rVV10 predicts that monoclinic C4H6N6Se3 (space group C2/c) (remark: doubtful) has a mean electron mass of 6.44 m_e.
TASK predicts that monoclinic SnFBr (space group P2_1/m) has a mean electron mass of 0.32 m_e.
WC gives tetragonal TaCo2Al5 (space group I4/mmm) (pressurized to 6 GPa) a density of states within about 0.2 eV of the Fermi level of 0.188 states/eV per atom.
r2SCAN predicts that tetragonal AgAlGeS4 (space group I-4) has an extinction coefficient at 193 nm of 1.499.
r2SCAN gives KCrO2 (space group C2/m) a net moment of 0.0 μB/atom.
HLE17 gives Mg2Si3 (space group Pnnm) (remark: doubtful) a density of states within about 0.2 eV of the Fermi level of 0.464 states/eV per atom.
HSE06+D3 predicts that monoclinic Si2HCl5 (space group P2_1/c) (+1.2% uniaxial strain parallel to [001]) has a volume of 29 Å³/atom.
r²SCAN+D3(BJ) predicts that triclinic C24H18N6 (space group P-1) has a calculated band gap of 0.2 eV.
HSE06 gives TaNbCo4 (space group P-6m2) (remark: doubtful: it includes the strain energy of another functional's geometry) an energy relative to the P63mc order of 0.028 meV/atom.
r2SCAN gives NbCr4Mo2 (space group R-3m) (on the lattice of VCr4Mo2) a mean distance to the nearest neighbour of 2.480 Å and a mean distance from the Nb site to its 8 nearest neighbours of 2.588 Å.
PBEsol predicts that cubic ordered RbMg0.5Cd0.5F3 (space group Fm-3m) has a shear modulus (Hill average) of 33.00 GPa, a Young's modulus (Hill average) of 84.97 GPa, an elastic constant C11 of 122.2 GPa, an elastic constant C12 of 38.88 GPa and an elastic constant C44 of 28.22 GPa.
rMS-RPBEl predicts that orthorhombic Au2Cu (space group Fmmm) (I4/mmm-ordered) has a density of states within about 0.4 eV of the Fermi level of 0.287 states/eV per atom.
mBEEF predicts that monoclinic CaOF (space group C2/m) (ε_biax = +3.6% in the (001) plane, all other strains zero) has a mean electron mass of 1.26 m_e.
PET-OMat-S (machine-learned potential) gives Mn2PtPd (space group Pmmm) (remark: not the ground state) a lowest optical phonon at the zone centre (negative if imaginary) of 102.0 cm⁻¹.
r2SCAN gives TiCo5Al4 (space group P4/mmm) (+1% uniaxial strain along [110]) a net moment of 0.0 μB/atom.
PBEsol gives orthorhombic IrGa (space group Pnma) (at the lattice parameters of IrSi) a density of states within about 0.4 eV of the Fermi level of 0.603 states/eV per atom.
WC predicts that orthorhombic BaAu (space group Pnma) (+1.5% uniaxial strain parallel to [010]) has a density of states within about 0.2 eV of the Fermi level of 0.636 states/eV per atom.
PET-OMat-S+D3(BJ) (machine-learned potential) predicts that monoclinic cesium uranyl chloride (space group C2/m) (ε_biax = +4.5% in the (010) plane, all other strains zero) has an energy relative to the unstrained cell of 10.96 meV/atom and a mean in-plane stress, positive in tension of 1.161 GPa.
LDA gives rhombohedral Cs4RbCuSb2 (space group R-3m) (-1% uniaxial strain parallel to [1-100]) a mean electron mass of 0.16 m_e.
PET-OMat-S (machine-learned potential) predicts that Pd5Si3 (space group Cmmm) has a shear modulus (Hill average) of 28.90 GPa, a Young's modulus (Hill average) of 81.18 GPa, a Poisson's ratio (Hill average) of 0.405, a longitudinal speed of sound in a polycrystal of 4.519 km/s, a transverse speed of sound in a polycrystal of 1.810 km/s and an elastic Debye temperature of 250.3 K.
rev-vdW-DF2 gives cubic HfAg3 (space group Pm-3m) (remark: doubtful: it includes the strain energy of another functional's geometry) an energy of formation of 0.2 eV/atom.
SevenNet-l3i5 (machine-learned potential) gives Sc6TaO12 (space group R-3) (remark: without LO-TO splitting) a top optical phonon of 739 cm-1.
r2SCAN predicts that rhombohedral RbK2Cu3P2 (space group R-3m) ([11-20] axis strained by +2.25%, remaining dimensions unchanged) has a calculated band gap of 1.5 eV.
r2SCAN predicts that monoclinic ZrTa5B6 (space group C2/m) has a shortest distance from Ta to its first shell of neighbours of 2.271 Å and a longest distance from Ta to its first shell of neighbours of 2.335 Å.
PBEsol+D3(BJ) predicts that triclinic C6H12N4O8Si (space group P-1) has a calculated smallest direct gap of 3.320 eV.
vdW-DF gives orthorhombic NbRuIrCu (space group Pmmm) a volume of 15 Å³/atom.
LAK gives As2SSe2 (space group R-3m) (+1.2% uniaxial strain along [11-20]) a mean electron mass of 0.18 m_e.
revPBE0 predicts that trigonal CaMnF6 (space group P312) has a net moment of 0.4 μB/atom.
HSE06+D3(BJ) gives Ag2Te3 (space group R-3m) a density of states within about 0.2 eV of the Fermi level of 0.424 states/eV per atom.
PET-OMat-S (machine-learned potential) predicts that orthorhombic PtNi7 (space group Cmmm) has a lowest optical phonon at the zone centre (negative if imaginary) of 117.9 cm⁻¹.
PBEsol predicts that Ni2Pd8Ga (space group C2/m) (spins ferromagnetic) has an energy of formation of -0.2 eV/atom.
PET-OMat-S (machine-learned potential) gives SrNiGa3 (space group I4mm) a shear modulus (Hill average) of 27.32 GPa, a Young's modulus (Hill average) of 71.38 GPa, an elastic constant C11 of 100.3 GPa, an elastic constant C12 of 27.71 GPa, an elastic constant C13 of 51.40 GPa and an elastic constant C33 of 93.71 GPa.